[r2SCAN shifted to the HSE06 gap] CsSnF5 (space group P4/mmm): ordinary index no at 589 nm (E ⊥ c) = 1.42, refractive index nc at 589 nm = 1.41
[r2SCAN shifted to the HSE06 gap] AgCu4(AsO4)3 (space group No. 15): refractive index at 7° from [001] at a wavelength of 589 nm = 1.87, principal refractive index at 589 nm (axis close to the bc-plane normal) = 2.09, index of refraction for b-polarized light (589 nm) = 2.13
[r2SCAN+rVV10 shifted to the HSE06 gap] C6H5N3OS (space group P21): index of refraction for b-polarized light (589 nm) = 1.74, refractive index n at 589 nm for polarisation normal to (100) = 2.00, refractive index nc at 589 nm = 2.36
[r2SCAN+U+rVV10 shifted to the HSE06 gap] Rb2NiMnCl6 (space group R-3m): ordinary index no at 589 nm (E ⊥ c) = 1.83, refractive index nc at 589 nm = 1.84
[r2SCAN+rVV10 shifted to the HSE06 gap] Rb2Na2HgAs2 (space group No. 166): ordinary index no at 589 nm (E ⊥ c) = 2.55, refractive index nc at 589 nm = 3.61
[r2SCAN+rVV10 shifted to the HSE06 gap] CsTlSe (space group No. 129): ordinary index no at 589 nm (E ⊥ c) = 2.92, refractive index nc at 589 nm = 2.99
[r2SCAN+U shifted to the HSE06 gap] Mg30MnVO32 (space group P4/mmm): ordinary index no at 589 nm (E ⊥ c) = 1.74, refractive index nc at 589 nm = 1.75
[r2SCAN+U shifted to the HSE06 gap] Mn3O2F4 (space group No. 5): refractive index at 41° from [001] at a wavelength of 589 nm = 1.06, index of refraction for b-polarized light (589 nm) = 2.49, 589 nm refractive index along an indicatrix axis inclined at 42° to a = 2.42
[r2SCAN shifted to the HSE06 gap] Rb2LaNb2O7Cl (space group No. 123): ordinary index no at 589 nm (E ⊥ c) = 1.97, refractive index nc at 589 nm = 2.00
[r2SCAN shifted to the HSE06 gap] NdBi2O4Cl (space group No. 123): ordinary index no at 589 nm (E ⊥ c) = 2.35, refractive index nc at 589 nm = 2.25
[r2SCAN+rVV10 shifted to the HSE06 gap] Ca4AsTe2Br (space group No. 10): 589 nm refractive index along an indicatrix axis inclined at 36° to a = 2.65, index of refraction for b-polarized light (589 nm) = 2.67, refractive index at 17° from [001] at a wavelength of 589 nm = 2.75
[r2SCAN shifted to the HSE06 gap + spin-orbit coupling] Zr2Ru3Bi2 (space group No. 160): ordinary index no at 589 nm (E ⊥ c) = 4.71, refractive index nc at 589 nm = 4.40
[r2SCAN+rVV10 shifted to the HSE06 gap] LaPuBr5 (space group No. 11): refractive index at 23° from [001] at a wavelength of 589 nm = 1.82, index of refraction for b-polarized light (589 nm) = 1.98, 589 nm refractive index along an indicatrix axis inclined at 25° to a = 2.03
[r2SCAN shifted to the HSE06 gap] BiCu2O2(AsO4) (space group Pnma): index of refraction for a-polarized light (589 nm) = 2.08, index of refraction for b-polarized light (589 nm) = 2.22, refractive index nc at 589 nm = 2.12
[r2SCAN+rVV10 shifted to the HSE06 gap] C11H13N3O3 (space group P21): principal refractive index at 589 nm (axis close to the bc-plane normal) = 1.58, index of refraction for b-polarized light (589 nm) = 1.93, refractive index at 7° from [001] at a wavelength of 589 nm = 2.00
[r2SCAN+U shifted to the HSE06 gap] ZnMn2F6 (space group No. 136): ordinary index no at 589 nm (E ⊥ c) = 1.51, refractive index nc at 589 nm = 1.53